Computed values

crystal & case & functional & remark & result \\
\hline
TiN (100), bare & reaction [C6H6N]* + Ru(dmbd)(CO)3 → [C6H6N]Ru(dmbd)(CO)2* + CO (Ru(dmbd)(CO)3 = tricarbonyl(2,3-dimethylbutadiene)ruthenium) at a full inhibitor layer of aniline (bound by aniline → C6H6N* + ½ H2; 4.5 per nm²), less one molecule per cell,, 1.78 nm² cell, gas at 10 Pa & transition-state theory on rev-vdW-DF2//r²SCAN+rVV10 & not checked against measurements; an unconfirmed saddle; with estimated vibrations & log10 of the net rate per site in s⁻¹, ignoring competing reactions (150 °C) -27.4; log10 of the net rate per site in s⁻¹, ignoring competing reactions (250 °C) -22.7; log10 of the net rate per site in s⁻¹, ignoring competing reactions (350 °C) -19.5 \\
OH-terminated amorphous Al$_{2}$O$_{3}$ (7.2 OH nm⁻²) & reaction Mo(CO)6 → Mo(CO)5* + CO at a full inhibitor layer of acetylacetone (enol) (bound by Hacac + OH* → C5H7O2* + H2O; 3.6 per nm²), 1.11 nm² cell, gas at 10 Pa & transition-state theory on optB88-vdW//r²SCAN+rVV10 & not checked against measurements; a surface atom is drawn up, over an unknown barrier; an unconfirmed saddle; one patch of a glass that a learned potential made; the slab has a lower form; with estimated vibrations & log10 of the net rate per site in s⁻¹, ignoring competing reactions (150 °C) -14.5; log10 of the net rate per site in s⁻¹, ignoring competing reactions (250 °C) -11.7; log10 of the net rate per site in s⁻¹, ignoring competing reactions (350 °C) -9.7 \\
bare W(110) & reaction [C5H7O2]* + HfCp2Me2 → Me* + [C5H7O2]Hf(C5H5)2Me* (HfCp2Me2 = bis(cyclopentadienyl)dimethylhafnium) at a full inhibitor layer of acetylacetone (enol) (bound by Hacac → C5H7O2* + ½ H2; 2.7 per nm²), 1.48 nm² cell, gas at 10 Pa & transition-state theory on r²SCAN+rVV10 & not checked against measurements; an unconfirmed saddle; with estimated vibrations & log10 of the net rate per site in s⁻¹, ignoring competing reactions (150 °C) -22.9; log10 of the net rate per site in s⁻¹, ignoring competing reactions (250 °C) -19.2; log10 of the net rate per site in s⁻¹, ignoring competing reactions (350 °C) -16.8 \\
amorphous Si3N4 with 4.3 NH2 and 4.3 NH per nm² & reaction Ru(tmm)(CO)3 → Ru(tmm)(CO)2* + CO (Ru(tmm)(CO)3 = tricarbonyl(trimethylenemethane)ruthenium) at a full inhibitor layer of hexafluoroacetylacetone (enol) (bound by Hhfac + NH2* → C5HO2F6* + NH3; 1.7 per nm²), 1.16 nm² cell, gas at 10 Pa & transition-state theory on HSE06-D3(BJ)//r²SCAN+rVV10 & not checked against measurements; an unconfirmed saddle; its edge-sharing tetrahedra may be unusually reactive; one patch of a glass that a learned potential made; the slab has a lower form; with estimated vibrations & log10 of the net rate per site in s⁻¹, ignoring competing reactions (150 °C) -26.0; log10 of the net rate per site in s⁻¹, ignoring competing reactions (250 °C) -21.1; log10 of the net rate per site in s⁻¹, ignoring competing reactions (350 °C) -17.7 \\
bare Ru(0001) & reaction HfI4 → HfI3* + I* at a full inhibitor layer of ethanol (bound by EtOH → C2H5O* + ½ H2; 5.7 per nm²), 1.57 nm² cell, gas at 10 Pa & transition-state theory on rev-vdW-DF2//r²SCAN+rVV10 & not checked against measurements; a product has no bond to the surface, and might desorb; from a constrained structure, not a true saddle; includes a rearrangement of the surface; other bonds change too; the inhibitors move aside, over an unknown barrier; the top may be a constrained point on the way into the layer; with estimated vibrations & log10 of the net rate per site in s⁻¹, ignoring competing reactions (150 °C) -11.0; log10 of the net rate per site in s⁻¹, ignoring competing reactions (250 °C) -9.0; log10 of the net rate per site in s⁻¹, ignoring competing reactions (350 °C) -7.7 \\
amorphous TiO2 with 4.1 OH per nm² & reaction [C5H6N]* + Ru(tmm)(CO)3 → [C5H6N]Ru(tmm)(CO)2* + CO (Ru(tmm)(CO)3 = tricarbonyl(trimethylenemethane)ruthenium) at a full inhibitor layer of pyridine (bound by pyridine + H* → C5H6N*; 1.4 per nm²), less one molecule per cell,, 1.46 nm² cell, gas at 10 Pa & transition-state theory on rev-vdW-DF2//r²SCAN+rVV10 & not checked against measurements; a product has no bond to the surface, and might desorb; an unconfirmed saddle; one patch of a glass that a learned potential made; with estimated vibrations & log10 of the net rate per site in s⁻¹, ignoring competing reactions (150 °C) -19.3; log10 of the net rate per site in s⁻¹, ignoring competing reactions (250 °C) -15.8; log10 of the net rate per site in s⁻¹, ignoring competing reactions (350 °C) -13.4 \\
OH-terminated amorphous HfO$_{2}$ (6.7 OH nm⁻²) & reaction O-H* + Hf(NMe2)4 → O-Hf(NMe2)3* + HNMe2 (Hf(NMe2)4 = tetrakis(dimethylamido)hafnium) at a full inhibitor layer of hexanethiol (bound by HexSH + OH* → C6H13S* + H2O; 4.2 per nm²), 1.19 nm² cell, gas at 10 Pa & transition-state theory on r²SCAN+rVV10 & not checked against measurements; a higher saddle may lie on the way; from a constrained structure, not a true saddle; one patch of a glass that a learned potential made; the top may be a constrained point on the way into the layer; with estimated vibrations & log10 of the net rate per site in s⁻¹, ignoring competing reactions (150 °C) -33.0; log10 of the net rate per site in s⁻¹, ignoring competing reactions (250 °C) -28.3; log10 of the net rate per site in s⁻¹, ignoring competing reactions (350 °C) -25.0 \\
bare Pt(111) & reaction MoO2Cl2 → MoO2Cl* + Cl* at a full inhibitor layer of bis(dimethylamino)dimethylsilane (bound by SiMe2(NMe2)2 → SiC6H17N2* + ½ H2; 1.2 per nm²), less one molecule per cell,, 1.67 nm² cell, gas at 10 Pa & transition-state theory on optB88-vdW//r²SCAN+rVV10 & not checked against measurements; the product can fall back, so it assumes a further step that takes 1 s; with estimated vibrations & log10 of the net rate per site in s⁻¹, ignoring competing reactions (250 °C) 2.3; log10 of the net rate per site in s⁻¹, ignoring competing reactions (400 °C) -1.1; log10 of the net rate per site in s⁻¹, ignoring competing reactions (550 °C) -3.2 \\